DFT results

Mo3P [I-42m, tetragonal]; rev-vdW-DF2; minimum Mo-Mo distance 2.563 angstrom; minimum Mo-P distance 2.438 angstrom
an As dangling bond (backed by one As, one Ga and one In) near the interface of Al2O3 on As-terminated In0.5Ga0.5As(001), 1.3 Å into the In0.5Ga0.5As from interface 1, the upper As-terminated (001) face of In0.5Ga0.5As against Al2O3, total charge 0, reaction: As• + HF → As-F + H; HSE06 (remark: one path at one site in one model; the dangling bond's spin starts on another atom; the released atom ends up bonded, not free; an end point may not be fully relaxed; may include a change elsewhere in the stack; more than one step, with one saddle converged; the path dips below its start; not checked against measurements); energy barrier from the initial state to the transition state 1.40 eV
interstitial H at the Σ9 (221)[1-10] symmetric tilt grain boundary in fluorite CoSi2, most stable site, one solute atom per 1.27 nm²; r²SCAN; nearest Co neighbour distance from the H solute 1.58 angstrom; nearest Si neighbour distance from the H solute 2.16 angstrom; atoms-in-molecules (AIM) charge of the H solute atom -0.21 e; Voronoi cell volume of the H solute 10.2 Å^3
hydroxylated α-cristobalite SiO2(101) with 4.9 single silanols per nm², reaction O-WF5* + H2O + H2O → O-WF4(OH)* + HF + H2O (co-reactant's ligand exchange; following O-H* + WF6 → O-WF5* + HF; the grafted W is bonded to one O of the surface), 1.63 nm² cell; transition-state theory on r2SCAN+rVV10 (remark: this method missed its lab check on barriers; the products lie above the transition state); log₁₀ of the first-order rate constant for reaction from the adsorbed state, in s⁻¹, at 100 °C 1.4; log₁₀ of the first-order rate constant for reaction from the adsorbed state, in s⁻¹, at 200 °C 3.5; log₁₀ of the first-order rate constant for reaction from the adsorbed state, in s⁻¹, at 300 °C 4.9; log₁₀ of the first-order rate constant for reaction from the adsorbed state, in s⁻¹, at 400 °C 5.9
amorphous InGaZnO4 (cooled at 3 K/ps), Ga atom (bonded to 5 O; 1.66 Å from the defect) at an O vacancy (charge +2; the missing O was bonded to 3 Ga; nearest metals Ga at 1.7 Å, Ga at 2.1 Å, Ga at 2.7 Å, Ga at 2.7 Å and In at 3.3 Å); HSE06 on r2SCAN geometries (remark: such values missed their lab check; a learned potential made the glass; includes a lasting rearrangement of the glass); quadrupole interaction constant C_Q of the ⁷¹Ga nucleus -11.1 MHz
beta-Si3N4, C_Si-Mg_Si, charge -2, C1 symmetry, local vibrational mode: the 3rd highest of 3 found about its light atoms, mostly of atoms other than the defect's C, in a phonon gap; r²SCAN (remark: its lab check passed, but had no case like this; further local modes may be missing); harmonic wavenumber 780 cm-1; harmonic LVM frequency (defect carbon as ¹³C instead of ¹²C) 779 cm-1
freestanding ZrO2 membrane with (110) faces and 3 cation layers, derived from the tetragonal P42/nmc polymorph, indexed on a 3.6 × 3.6 × 5.2 Å cell, bare; r2SCAN on r2SCAN+rVV10 geometries (remark: not checked against measurements; the film left that phase as it relaxed, and what it became depends on the search); slab energy in excess of the bulk crystal divided by the total area of both surfaces 1.348 J m⁻²; ΔE vs. bulk monoclinic (P21/c) 821.9 meV per cation; magnitude of the vacuum-level step across the film 0.02 eV
P21/c monoclinic phase of Hf0.5Zr0.5O2 with Ba dopants at 3.12% of cation sites and charge-neutralizing O vacancies at 1.56% of sites, clamped to the polar phase's (001) plane at +1% biaxial strain, in its own lowest orientation, one quasi-random Zr16Hf15BaO63 cell; r2SCAN+rVV10; ρ 7.816 g/cc; effective frequency of the polar phonons 330 cm-1
H2O on the bare copper (111) surface, coverage 1.14 per nm², intact; vdW-DF2 (remark: the same calculation in r2SCAN+rVV10 missed its lab check); electronic adsorption energy ΔE_ads, exothermic negative -0.22 eV
Li + Pd system (two neutral atoms in free space), lowest electronic state found; scalar-relativistic r2SCAN; highest occupied molecular orbital (HOMO) energy at r = 1.4 Å -4.08 eV; highest occupied molecular orbital (HOMO) energy at r = 1.5 Å -4.12 eV; highest occupied molecular orbital (HOMO) energy at r = 1.6 Å -4.15 eV; highest occupied molecular orbital (HOMO) energy at r = 1.8 Å -4.13 eV
the reaction Mo(CH2CHCH2)Cp(CO)* → Mo(CH2CHCH2)(Cp)* + CO* on Mo(321); harmonic transition-state theory on r2SCAN+rVV10//rev-vdW-DF2 (remark: the same calculation in rev-vdW-DF2 missed its lab check on barriers; the barrier may be too low, as DFT didn't follow the whole path); log10(k_f/s⁻¹) at 200 °C 4.2; log10(k_f/s⁻¹) at 300 °C 5.8; log10(k_f/s⁻¹) at 400 °C 6.9; log10 of the backward rate constant in site⁻¹ s⁻¹ at 300 °C and unit coverages 5.5
CH2C on Ir(211); RPBE//rev-vdW-DF2 (remark: the same calculation in rev-vdW-DF2 missed its lab check); formation energy with CH4(g) and H2(g) as reference states 1.98 eV
Al [Fm-3m, cubic], substitutional Pt on the Al site at the maximum of the generalized stacking fault energy (GSFE) curve for 1/6[11-2] slip on the (111) plane; RPBE on r2SCAN geometries (remark: not checked against measurements); segregation energy at the site closest to the fault plane (negative = bound) -0.011 eV; E_seg at the most stable site near the fault, negative for binding -0.045 eV
gas-phase reaction Li(OtBu) → Li(OH) + Me2C=CH2; transition-state theory on ωB97M-V//PBE0-D3(BJ) (remark: not checked against measurements); log10 k_uni (s⁻¹) in the high-pressure limit at 200 °C -13.3; log10 k_uni (s⁻¹) in the high-pressure limit at 300 °C -8.5; log10 k_uni (s⁻¹) in the high-pressure limit at 400 °C -5.1
silicon (100) surface, 2×1 dimer reconstruction, with one hydrogen atom on each dimer atom, reaction GeCl4 → GeCl3* + Cl* (opening one of the surface's Si-Si bonds), 1.18 nm² cell, gas at 10 Pa; transition-state theory on HSE06-D3(BJ)//r2SCAN+rVV10 (remark: r2SCAN+rVV10 missed its lab check on sticking probabilities; from a constrained structure, not a true saddle; with estimated vibrations); lg(k/s⁻¹) for the reaction starting from the adsorbed state, 250 °C -2.7
Mg-substituted polar orthorhombic HfO2 with Mg on 3.12% of cation sites and 1.56% of the O sites vacant to compensate it, (001) film at +1% biaxial strain, one quasi-random Hf31MgO63 cell; LDA (remark: not checked against measurements); average clamped static dielectric constant 21.7; out-of-plane static dielectric constant at fixed strain 21.8; ε_∞ (mean) 5.07; static dielectric constant along the long a axis at fixed strain 19.4; static dielectric constant along b at fixed strain 24.0; low-frequency dielectric constant along [001], the polar axis, at constant strain 21.8
the reaction CH3C(C)CHC(C)CH* + O* → CH3C(C)CHC(C)C* + OH* on Ru(0001); RPBE//rev-vdW-DF2; activation barrier with respect to the separately adsorbed reactants 1.76 eV
additional Cl atom in a-Ta2N, in one cell, at the highest saddle of the easiest endless path, with nearby atoms Ta 2.37, Ta 2.37, Ta 2.37, Ta 2.38, Ta 2.63, Ta 2.78 Å away; r²SCAN (remark: a learned potential made the glass; no mode is imaginary here, as the unstable one also moves the host); wavenumber of the lowest of three localised chlorine modes in a rigid host 199 cm-1; Cl vibrational frequency (host atoms fixed, middle of three modes) 350 cm-1; highest of the three normal-mode frequencies of chlorine in a rigid host 412 cm-1
tetragonal (P42/nmc) ZrO2 with Ga on 12.5% of the cation sites and compensating vacancies on 3.12% of the O sites, clamped to the polar phase's (001) plane at -2% biaxial strain, in its own lowest orientation, one quasi-random Zr28Ga4O62 cell; LDA (remark: not checked against measurements; the tetragonal cell is distorted, and is tetragonal only on average); min(a_pc, b_pc, c_pc) 4.902 angstrom; middle pseudocubic lattice parameter 5.087 angstrom; longest pseudocubic lattice parameter 5.117 angstrom
unsupported (110) slab of rutile TiO2 (space group P42/mnm) containing 2 cation layers, bare; HSE06 on r2SCAN+rVV10 geometries (remark: not checked against measurements; these methods wrongly put other TiO2 phases below rutile); relative energy with respect to the bulk rutile phase (P42/mnm) 226.6 meV per cation
4H-SiC [P63mc], interstitial Mo, net spin 3 μB at charge +3 and 2 μB at charge +2; HSE06 (remark: the spin is unsure; such values missed their lab check); reorganization energy in charge state +3, from the optimized geometry of charge state +2 0.33 eV; Huang–Rhys factor in charge state +3, starting from the geometry of charge state +2 5.9; effective phonon frequency ħΩ for charge state +3 in the +3/+2 configuration coordinate diagram 48 meV; reorganization energy in charge state +2, from the optimized geometry of charge state +3 0.34 eV; Huang–Rhys factor in charge state +2, starting from the geometry of charge state +3 5.9; effective phonon frequency ħΩ for charge state +2 in the +3/+2 configuration coordinate diagram 49 meV
gas-phase reaction Al(CH3CH(CH2)CH3)3 → AlH(CH3CH(CH2)CH3)2 + CH3C(CH2)CH3; PBE0-D3(BJ); TS imaginary mode frequency (absolute value) 594 cm-1; C-H separation at the saddle point for the dissociating bond 1.757 angstrom; Al-C separation at the saddle point for the dissociating bond 2.116 angstrom; transition-state Al–H distance for the bond being formed 1.666 angstrom
unsupported 6-cation-layer (001) slab cleaved from ferroelectric o-HfO2 (Pca21), polar axis c, with 2 NH3 taken up on each face per 26 Å² cell, faces named by its polarization as cut; HSE06 on r2SCAN+rVV10 geometries (remark: not checked against measurements; the film left that phase as it relaxed, and what it became depends on the search; sensitive to the arrangement of H); vacuum level of the positively polarized surface relative to the negatively polarized surface 0.02 eV
unsupported 6-cation-layer (100) slab cleaved from ferroelectric o-Hf0.5Zr0.5O2 (Pca21), polar axis c, Hf and Zr in alternate planes, bare; r2SCAN+rVV10 (remark: not checked against measurements); CN_eff (cation layer 1 from the polarization's positive face) 4.8; CN_eff (cation layer 2 from the polarization's positive face) 6.1; CN_eff (cation layer 3 from the polarization's positive face) 6.5; CN_eff (cation layer 4 from the polarization's positive face) 6.5; CN_eff (cation layer 5 from the polarization's positive face) 6.1; CN_eff (cation layer 6 from the polarization's positive face) 4.8